Computed values

rutile TiO2, (100) film at -2% biaxial strain, space group Pnnm, the ideal rutile cell's axes by PBEsol on r²SCAN+rVV10 geometries (remark: this method missed its lab check) → optical permittivity along a 7.42, optical permittivity along b 7.11, optical permittivity along c 8.79
rutile TiO₂–SiO₂ with (101) superlattice ordering, fully relaxed P21/c cell, 2/2 cation-plane repeat, ideal rutile coordinate system by PBEsol on r²SCAN+rVV10 geometries (remark: this method missed its lab check) → optical permittivity along a 5.27, optical permittivity along b 5.47, optical permittivity along c 5.82
Zr-doped SrTiO₃ perovskite (1 Zr replacing Ti per 4 f.u.), (001) epilayer with -2% biaxial strain, sp. gr. P4, pseudocubic a ≤ b by PBEsol on r²SCAN+rVV10 geometries (remark: this method missed its lab check; for one orientation of the dopants) → optical permittivity along a 5.74, optical permittivity along b 5.74, optical permittivity along c 5.42
Hf-doped CaTiO₃ perovskite (7 Hf replacing Ti per 8 f.u.), one special quasirandom structure relaxed to zero stress, space group P1̄, pseudocubic a ≤ b ≤ c by LDA (remark: the same calculation in PBEsol on the r2SCAN+rVV10 structure missed its lab check) → optical permittivity along a 4.61, optical permittivity along b 4.68, optical permittivity along c 4.70
perovskite SrTiO3 with 1 La for Sr and 1 N for O in 8 formula units, lowest arrangement found, stress-free, space group C2, pseudocubic axes a ≤ b ≤ c by LDA (remark: the same calculation in PBEsol on the r2SCAN+rVV10 structure missed its lab check) → optical permittivity along a 6.46, optical permittivity along b 6.46, optical permittivity along c 7.01
perovskite BaZrO3, (110) film at 0% biaxial strain, space group P-1, pseudocubic axes a ≤ b by PBEsol (remark: the same calculation in PBEsol on the r2SCAN+rVV10 structure missed its lab check; its symmetry isn't settled) → optical permittivity along a 4.93, optical permittivity along b 4.98, optical permittivity along c 4.93
Ba-doped SrZrO₃ perovskite (4 Ba replacing Sr per 8 f.u.), single SQS, fully relaxed, space group Pmm2, pseudocubic a ≤ b ≤ c by LDA (remark: the same calculation in PBEsol on the r2SCAN+rVV10 structure missed its lab check; its symmetry isn't settled) → optical permittivity along a 4.78, optical permittivity along b 4.78, optical permittivity along c 4.87